{"compound": "reaction SiH(SiH₃)(OH)-SiH₃ + F⁻ (Si-Si cleavage, aqueous, Si cluster model)", "system": "3 additional explicit water molecules, 1 M etchant, associative mechanism", "method": "ωB97M-V/C-PCM//B3LYP-D4", "remark": "this method missed its lab check; rough, as its top isn't a saddle", "Gibbs energy of activation at 25 °C taken as the largest increase from the reactants or any preceding minimum [kJ/mol]": 46.5, "decadic logarithm of the Eyring–Polanyi rate per bond in s⁻¹ at 25 °C with etchant at 1 mol dm⁻³": 4.6}
{"compound": "Si₀.₅Ge₀.₅(100)-(2×1) with its dimer atoms each bearing one Cl", "system": "etch step (*Si)SiCl3 + Cl(g) → *Si• + SiCl4(g) (Cl• breaking the last Si-Si back bond; once the site has reacted with 2 Cl2), 1.22 nm² surface cell", "method": "transition-state theory on HSE06-D3(BJ)//r2SCAN+rVV10", "remark": "this method missed its lab check on barriers; includes the strain of a crowded layer; one random arrangement of the alloy; semilocal DFT tends to lower or remove radicals' barriers", "log10 k (k in s⁻¹) at 25 °C, starting from the adsorbed state": 2.0, "log10 k (k in s⁻¹) at 250 °C, starting from the adsorbed state": 6.4, "log10 k (k in s⁻¹) at 600 °C, starting from the adsorbed state": 8.8}
{"compound": "ionizing electron–InCl₂(NC₄H₈) collision yielding an InCl(NC₄H₈) cation made of loosely bound fragments, neutral Cl and 2 free electrons in the gas phase", "system": "ligand: pyrrolidino", "method": "ωB97M-V//ωB97X-D3(BJ)", "remark": "not checked against measurements", "thermochemical threshold Eth(0 K) [eV]": 8.56}
{"compound": "Si", "space_group": "Fd-3m", "system": "Pt on Si's site at the 90° Shockley partial, Burgers vector 1/6⟨112⟩, line along ⟨110⟩, glide plane (111), core structure: glide set, with the double-period reconstruction, one defect per 15.4 Å of line", "method": "HSE06 on r2SCAN geometries", "remark": "the same calculation in r2SCAN missed its lab check", "defect–dislocation interaction energy at defect charge q = 0, with attraction counted as positive [eV]": 1.20, "defect–dislocation interaction energy at defect charge q = -1, with attraction counted as positive [eV]": 1.25}
{"compound": "amorphous indium gallium zinc oxide with an atomic ratio of In:Ga:Zn = 4:2:3", "system": "Zn atom (bonded to 4 O; 2.10 Å from the defect) at an O vacancy (charge +2; the missing O was bonded to 1 In, 1 Ga and 2 Zn; nearest metals Zn at 2.1 Å, In at 2.5 Å, Ga at 2.6 Å, Zn at 2.7 Å and Zn at 3.5 Å)", "method": "LAK on r2SCAN geometries", "remark": "such values missed their lab check; a learned potential made the glass; includes a lasting rearrangement of the glass; the sign means little, as η is near 1", "QCC C_Q for Zn-67 [MHz]": -18.2}
{"compound": "CH₃NH* → CH₃N* + H* on the Mo/N-terminated β-Mo₂N(001) surface", "method": "optB88-vdW//rev-vdW-DF2", "remark": "not checked against measurements", "reaction energy at infinite separation of the adsorbed species [eV]": -0.18}
{"compound": "[Co(H₂O)₆]^3+ + C₃H₄N₂ <=> [Co(C₃H₄N₂)(H₂O)₅]^3+ + H₂O (aqueous)", "system": "ligand, in any protonation state: imidazole", "method": "ωB97M-V/SMD//B3LYP-D4 with no outer waters", "remark": "this method missed its lab check; the method's mean absolute error on like measurements is 8.1 log units; a ligand is largely a radical, so the oxidation state is only formal; a species may have a lower form", "log10 of the association constant at 25 °C": 13.2, "standard Gibbs free energy change for the reaction at 25 °C [kJ/mol]": -75.2}
{"compound": "C-substituted InP (F-43m, 1.56% C occupancy on the P site, 3.1×10²⁰ cm⁻³)", "system": "non-SOC calculation, ordered array of charge-neutral dopants, undoped r2SCAN+rVV10 cell parameters", "method": "LAK on r2SCAN geometries", "remark": "not checked against measurements", "ΔEV on doping (host-core aligned) [eV]": 0.032, "spectral weight PKm(k) of the valence band edge state [%]": 98, "VBM weight on C [%]": 2.0, "doping-induced conduction band edge shift (aligned at the host cores) [eV]": -0.038, "unfolded spectral weight of the conduction band minimum [%]": 97, "proportion of the CBM wavefunction residing on C [%]": 1.5}
{"compound": "low-cristobalite SiO₂(101) (single-silanol coverage: 4.9 nm⁻²)", "system": "band of the rock of CH3 bonded to N (mixed with the antisymmetric deformation of CH3 bonded to N; the highest in wavenumber of 3 such; 2 modes per cell) at the reacting site after the step O-H* + HfCp(NMe2)3 → O-Hf(C5H5)(NMe2)2* + HNMe2, cell area 1.6 nm²", "method": "r2SCAN+rVV10", "remark": "such values missed their lab check in r2SCAN+rVV10; the product may have lower forms", "minimum harmonic wavenumber among the band's modes [cm⁻¹]": 1259, "max. harmonic freq. in the band [cm⁻¹]": 1289}
{"compound": "wurtzite GaN", "space_group": "P63mc", "system": "C on Ga's site, with the pure elements as reservoirs", "method": "r2SCAN with HSE06 band edges", "remark": "not checked against measurements", "E_form (EF at midgap) [eV]": 4.52, "ground-state defect charge for EF − EV = Eg/2 [e]": 1}
{"compound": "bare Mo(110) surface versus an amorphous Si₃N₄ surface with 4.3 NH₂ per nm² and 4.3 NH per nm²", "system": "initial uptake of MoCl5 after the inhibitor N,N-dimethylaniline (100 Pa; a full layer wherever it stays), precursor pressure at the surface 10 Pa", "method": "transition-state theory on optB88-vdW//r2SCAN+rVV10 (no better than guessing on published processes)", "remark": "r2SCAN+rVV10 missed its lab check on sticking probabilities; first steps on ideal surfaces, not a film's selectivity; one patch of a glass that a learned potential made; the slab has a lower form; this approach missed its lab check on selectivity; uptake on Mo(110) may be too high; uptake on Si3N4 may be too high", "log10 of the ratio of the uptake rate on Mo(110) to that on Si₃N₄ at 250 °C": 0.0, "log10 of the ratio of the uptake rate on Mo(110) to that on Si₃N₄ at 400 °C": 0.0}
{"compound": "AlHBr(a) → AlBr(a) + H(a) on the Al-terminated (110) face of Al₃Ti", "method": "harmonic transition-state theory on optB88-vdW//rev-vdW-DF2", "remark": "the same calculation in rev-vdW-DF2 missed its lab check on barriers", "log10 of the forward rate coefficient in s⁻¹ at 200 °C": 9.8, "log10 of the forward rate coefficient in s⁻¹ at 300 °C": 10.4, "log10 of the forward rate coefficient in s⁻¹ at 400 °C": 10.9, "log10 of the reverse rate constant in s⁻¹ at 300 °C, per site at unit coverages": 11.0}